1. orthorhombic MoW$_2$NbSe$_8$ in Pmm2, orthorhombic, neutral vacancy on the W sublattice (site 1 of 2), supercell size: 24 atoms: PBE+D3(BJ) density of states within about 0.4 eV of the Fermi level 0.617 states/eV per atom
2. tetragonal Cd$_5$S$_4$Te in I$\bar{4}$m2, tetragonal: PBEsol density 5.143 g/cm³, mean distance to the nearest neighbour 2.559 Å, lattice constant a 4.226 Å, lattice constant c 29.57 Å, mean distance from Cd to its 4 nearest neighbours 2.582 Å
3. (010) orthorhombic NbTaP$_2$ surface in Imm2, orthorhombic, 6.7 Å thin film: PET-MAD-S 1.6 (machine-learned potential) surface energy 2.76 J/m²
4. SnSb2S2Te2, neutral Sb vacancy (next to 3 S and 3 Te) in a sheet, under -0.5% of biaxial strain in its plane, 28-atom cell, from the pure elements: MACE-MPA-0+D3(BJ) (machine-learned potential) formation energy 0.59 eV
5. orthorhombic Sn$_2$Mn$_3$V$_2$Ta in Amm2, orthorhombic: PET-OMat-S (machine-learned potential) formation energy 0.03 eV per atom
6. TaNbCN in R-3m, (11-20) surface, 6.3 Å film: PET-OMAD-S (machine-learned potential) surface energy 2.96 J/m²
7. wurtzite ZnO in P63mc: PBEsol+D3(BJ) theoretical band gap 0.62 eV [observed: band gap = 3.2 eV (300 K)]
8. r-BN in R3m, sheet, 3 layers: r²SCAN (remark: doubtful) ionization potential 6.09 eV
9. (11$\bar{2}$0) rhombohedral Li$_4$SrCTe surface in R3m, rhombohedral, 6.4 Å thin film: PBE (remark: doubtful: the cells may differ in a second way, such as a distortion that only some of them made, so their differences needn't come from the stated change) ionization potential 2.93 eV
10. (010) orthorhombic BiSI surface in Pnma, orthorhombic, 6.2 Å thin film: PBE mean distance to the nearest neighbour 2.727 Å, distance between the film's outermost nuclei 4.119 Å, shortest distance between two atoms 2.414 Å
11. Hf2Zr3N5 in Immm, (010) surface, 6.8 Å film: PBEsol mean distance to the nearest neighbour 2.193 Å, distance between the film's outermost nuclei 4.745 Å, shortest distance between two atoms 2.121 Å
12. orthorhombic Al$_4$ZnAg$_2$Pd in Amm2, orthorhombic: PBEsol volume 15.6 Å³ per atom
13. (100) orthorhombic ZrHfO$_4$ surface in Pmmn, orthorhombic, 3.5 Å thin film: LDA mean distance to the nearest neighbour 1.970 Å, distance between the film's outermost nuclei 1.886 Å, shortest distance between two atoms 1.960 Å
14. KBiHf2O6 in Amm2: SevenNet-l3i5 (machine-learned potential) volume 14.4 Å³ per atom
15. triclinic SnGe$_2$CSi$_8$ in P1, triclinic: PBE theoretical band gap 0.00 eV
16. rhombohedral Ti$_2$Zr$_3$N$_5$ in R$\bar{3}$m, rhombohedral, neutral vacancy on the N sublattice (site 1 of 3), 40-atom host supercell, chemical potentials taken from the elemental phases: PET-OMat-S (machine-learned potential) formation energy 2.95 eV